DFT results

[transition-state theory on r2SCAN+rVV10] clean W(110) surface, trimethylaluminium adsorbed on a full inhibitor layer of (dimethylamino)trimethylsilane (bound by SiMe3(NMe2) → SiC5H14N* + ½ H2; 2.0 per nm²), less one molecule per cell,, in-plane cell area 1.48 nm² (remark: not checked against measurements; with estimated vibrations): Arrhenius desorption activation energy of the intact molecule at 250 °C = 2.22 eV, log10 of the attempt frequency for molecular desorption in s⁻¹ at 250 °C = 19.3, log10 of the first-order rate constant for molecular desorption in s⁻¹ at 150 °C = -7.1, log10 of the first-order rate constant for molecular desorption in s⁻¹ at 250 °C = -2.1, log10 of the first-order rate constant for molecular desorption in s⁻¹ at 350 °C = 1.3
[transition-state theory on r2SCAN+rVV10] clean Mo(110) surface, MoO2Cl2 adsorbed on a full inhibitor layer of trimethylamine (bound by NMe3 → C3H8N* + ½ H2; 3.3 per nm²), in-plane cell area 1.54 nm² (remark: not checked against measurements; with estimated vibrations): Arrhenius desorption activation energy of the intact molecule at 400 °C = 4.70 eV, log10 of the attempt frequency for molecular desorption in s⁻¹ at 400 °C = 18.2, log10 of the first-order rate constant for molecular desorption in s⁻¹ at 250 °C = -27.2, log10 of the first-order rate constant for molecular desorption in s⁻¹ at 400 °C = -17.0, log10 of the first-order rate constant for molecular desorption in s⁻¹ at 550 °C = -10.6
[transition-state theory on optB88-vdW//r2SCAN+rVV10] clean Ru(0001) surface, HfCl4 adsorbed on a full inhibitor layer of pentanenitrile (bound by BuCN → C5H8N* + ½ H2; 2.5 per nm²), less one molecule per cell,, in-plane cell area 1.57 nm² (remark: not checked against measurements; with estimated vibrations): Arrhenius desorption activation energy of the intact molecule at 250 °C = 3.07 eV, log10 of the first-order rate constant for molecular desorption in s⁻¹ at 150 °C = -19.0, log10 of the first-order rate constant for molecular desorption in s⁻¹ at 250 °C = -12.0, log10 of the first-order rate constant for molecular desorption in s⁻¹ at 350 °C = -7.3
[transition-state theory on ωB97M-V//r2SCAN+rVV10] amorphous Ta2O5 with 4.7 OH per nm², tetrakis(dimethylamido)hafnium adsorbed, 1.27 nm² cell (remark: not checked against measurements; one patch of a glass that a learned potential made; the slab has a lower form): Arrhenius desorption activation energy of the intact molecule at 250 °C = 2.15 eV, log10 of the first-order rate constant for molecular desorption in s⁻¹ at 150 °C = -2.8, log10 of the first-order rate constant for molecular desorption in s⁻¹ at 250 °C = 2.1, log10 of the first-order rate constant for molecular desorption in s⁻¹ at 350 °C = 5.4, log10 of the first-order rate constant for molecular desorption in s⁻¹ at 450 °C = 7.8
[transition-state theory on r2SCAN+rVV10] amorphous HfO2 with 6.7 OH/nm², tetrakis(dimethylamido)hafnium adsorbed on a full inhibitor layer of trimethoxy(propyl)silane (bound by Si(nPr)(OMe)3 + H* → SiC5H13O2* + CH4O; 2.5 per nm²), less one molecule per cell,, in-plane cell area 1.19 nm² (remark: not checked against measurements; one patch of a glass that a learned potential made; with estimated vibrations): Arrhenius desorption activation energy of the intact molecule at 250 °C = 0.81 eV, log10 of the attempt frequency for molecular desorption in s⁻¹ at 250 °C = 19.1, log10 of the first-order rate constant for molecular desorption in s⁻¹ at 150 °C = 9.4, log10 of the first-order rate constant for molecular desorption in s⁻¹ at 250 °C = 11.2, log10 of the first-order rate constant for molecular desorption in s⁻¹ at 350 °C = 12.5
[transition-state theory on HSE06-D3(BJ)//r2SCAN+rVV10] amorphous SiO2 with 4.1 OH/nm², Si3H8 adsorbed, in-plane cell area 1.45 nm² (remark: not checked against measurements; one patch of a glass that a learned potential made; the slab has a lower form): Arrhenius desorption activation energy of the intact molecule at 250 °C = 0.73 eV, log10 of the first-order rate constant for molecular desorption in s⁻¹ at 150 °C = 8.4, log10 of the first-order rate constant for molecular desorption in s⁻¹ at 250 °C = 10.1, log10 of the first-order rate constant for molecular desorption in s⁻¹ at 350 °C = 11.2, log10 of the first-order rate constant for molecular desorption in s⁻¹ at 450 °C = 12.0
[transition-state theory on HSE06-D3(BJ)//r2SCAN+rVV10] amorphous Al2O3 with 7.2 OH/nm², tricarbonyl(cycloheptatriene)molybdenum adsorbed, in-plane cell area 1.11 nm² (remark: not checked against measurements; one patch of a glass that a learned potential made; the slab has a lower form): Arrhenius desorption activation energy of the intact molecule at 250 °C = 1.08 eV, log10 of the first-order rate constant for molecular desorption in s⁻¹ at 150 °C = 6.0, log10 of the first-order rate constant for molecular desorption in s⁻¹ at 250 °C = 8.4, log10 of the first-order rate constant for molecular desorption in s⁻¹ at 350 °C = 10.1, log10 of the first-order rate constant for molecular desorption in s⁻¹ at 450 °C = 11.3
[transition-state theory on r2SCAN+rVV10] amorphous Si3N4 with 4.3 NH2 and 4.3 NH per 100 Å² of surface, MoO2Cl2 adsorbed on a full inhibitor layer of trichloro(propyl)silane (bound by Si(nPr)Cl3 + H* → SiC3H7Cl2* + HCl; 2.6 per nm²), less one molecule per cell,, in-plane cell area 1.16 nm² (remark: not checked against measurements; one patch of a glass that a learned potential made; the slab has a lower form; with estimated vibrations): Arrhenius desorption activation energy of the intact molecule at 400 °C = 0.47 eV, log10 of the attempt frequency for molecular desorption in s⁻¹ at 400 °C = 16.4, log10 of the first-order rate constant for molecular desorption in s⁻¹ at 250 °C = 11.8, log10 of the first-order rate constant for molecular desorption in s⁻¹ at 400 °C = 12.9
[transition-state theory on optB88-vdW//r2SCAN+rVV10] amorphous TiO2 with 4.1 OH/nm², HfCl4 adsorbed on a full inhibitor layer of pyridine (bound by pyridine + H* → C5H6N*; 1.4 per nm²), less one molecule per cell,, in-plane cell area 1.46 nm² (remark: not checked against measurements; one patch of a glass that a learned potential made; with estimated vibrations): Arrhenius desorption activation energy of the intact molecule at 250 °C = 2.29 eV, log10 of the first-order rate constant for molecular desorption in s⁻¹ at 150 °C = -9.1, log10 of the first-order rate constant for molecular desorption in s⁻¹ at 250 °C = -3.9, log10 of the first-order rate constant for molecular desorption in s⁻¹ at 350 °C = -0.4
[transition-state theory on r2SCAN+rVV10] TiN(111), with a full layer of O in the places of the next N, and H on one O in three, dicarbonyl(cyclopentadienyl)(ethyl)ruthenium adsorbed, 0.93 nm² cell (remark: not checked against measurements): Arrhenius desorption activation energy of the intact molecule at 250 °C = 0.85 eV, log10 of the attempt frequency for molecular desorption in s⁻¹ at 250 °C = 18.2, log10 of the first-order rate constant for molecular desorption in s⁻¹ at 150 °C = 8.1, log10 of the first-order rate constant for molecular desorption in s⁻¹ at 250 °C = 10.1, log10 of the first-order rate constant for molecular desorption in s⁻¹ at 350 °C = 11.4, log10 of the first-order rate constant for molecular desorption in s⁻¹ at 450 °C = 12.3
[transition-state theory on rev-vdW-DF2//r2SCAN+rVV10] hydroxylated m-ZrO2(-111) with 4.5 × 10¹⁴ bridging OH/cm², HfCl4 adsorbed on a full inhibitor layer of butanal (bound by butanal + H* → C4H9O*; 3.0 per nm²), less one molecule per cell,, in-plane cell area 1.33 nm² (remark: not checked against measurements; with estimated vibrations): Arrhenius desorption activation energy of the intact molecule at 250 °C = 2.35 eV, log10 of the first-order rate constant for molecular desorption in s⁻¹ at 150 °C = -10.7, log10 of the first-order rate constant for molecular desorption in s⁻¹ at 250 °C = -5.3, log10 of the first-order rate constant for molecular desorption in s⁻¹ at 350 °C = -1.7
[transition-state theory on optB88-vdW//r2SCAN+rVV10] a-Si2N2O with mixed termination (1.7 NH2 + 3.4 OH + 3.4 NH per nm²), HfCl4 adsorbed on a full inhibitor layer of (dimethylamino)trimethylsilane (bound by SiMe3(NMe2) + H* → SiC3H9* + C2H7N; 2.5 per nm²), less one molecule per cell,, in-plane cell area 1.18 nm² (remark: not checked against measurements; one patch of a glass that a learned potential made; the slab has a lower form; with estimated vibrations): Arrhenius desorption activation energy of the intact molecule at 250 °C = 1.05 eV, log10 of the first-order rate constant for molecular desorption in s⁻¹ at 150 °C = 5.9, log10 of the first-order rate constant for molecular desorption in s⁻¹ at 250 °C = 8.3, log10 of the first-order rate constant for molecular desorption in s⁻¹ at 350 °C = 9.9
[transition-state theory on HSE06-D3(BJ)//r2SCAN+rVV10] amorphous MoO3 with 4.1 OH/nm² (model of the native oxide on Mo), tetrakis(dimethylamido)hafnium adsorbed on a full inhibitor layer of butanethiol (bound by BuSH + OH* → C4H9S* + H2O; 4.1 per nm²), less one molecule per cell,, in-plane cell area 1.46 nm² (remark: not checked against measurements; one patch of a glass that a learned potential made; with estimated vibrations): Arrhenius desorption activation energy of the intact molecule at 250 °C = 0.66 eV, log10 of the first-order rate constant for molecular desorption in s⁻¹ at 150 °C = 11.2, log10 of the first-order rate constant for molecular desorption in s⁻¹ at 250 °C = 12.7
[transition-state theory on rev-vdW-DF2//r2SCAN+rVV10] Si(100)-(2×1), with one H on each dimer atom, (1,3-cyclohexadiene)(p-cymene)ruthenium adsorbed, 1.18 nm² cell (remark: not checked against measurements; crowded by its periodic images): Arrhenius desorption activation energy of the intact molecule at 250 °C = 0.64 eV, log10 of the first-order rate constant for molecular desorption in s⁻¹ at 150 °C = 10.6, log10 of the first-order rate constant for molecular desorption in s⁻¹ at 250 °C = 12.1, log10 of the first-order rate constant for molecular desorption in s⁻¹ at 350 °C = 13.1
[transition-state theory on rev-vdW-DF2//r2SCAN+rVV10] clean Cu(111) surface, bis(ethylcyclopentadienyl)ruthenium adsorbed on a full inhibitor layer of CF3COOH (bound by CF3COOH → C2O2F3* + ½ H2; 6.1 per nm²), less one molecule per cell,, in-plane cell area 1.48 nm² (remark: not checked against measurements; the adsorbed precursor is ionized, so this holds only at about one per cell; with estimated vibrations): Arrhenius desorption activation energy of the intact molecule at 250 °C = 0.82 eV, log10 of the first-order rate constant for molecular desorption in s⁻¹ at 150 °C = 8.4, log10 of the first-order rate constant for molecular desorption in s⁻¹ at 250 °C = 10.3, log10 of the first-order rate constant for molecular desorption in s⁻¹ at 350 °C = 11.6
[transition-state theory on optB88-vdW//r2SCAN+rVV10] disordered RuO2/Ru(0001) with 3.8 OH nm⁻², a stand-in for ruthenium's native oxide, HfCl4 adsorbed on a full inhibitor layer of bis(dimethylamino)dimethylsilane (bound by SiMe2(NMe2)2 + H* → SiC4H12N* + C2H7N; 1.9 per nm²), less one molecule per cell,, in-plane cell area 1.57 nm² (remark: not checked against measurements; its electronic state is in doubt; one patch of a glass that a learned potential made; with estimated vibrations): Arrhenius desorption activation energy of the intact molecule at 250 °C = 1.88 eV, log10 of the first-order rate constant for molecular desorption in s⁻¹ at 150 °C = -3.7, log10 of the first-order rate constant for molecular desorption in s⁻¹ at 250 °C = 0.6, log10 of the first-order rate constant for molecular desorption in s⁻¹ at 350 °C = 3.5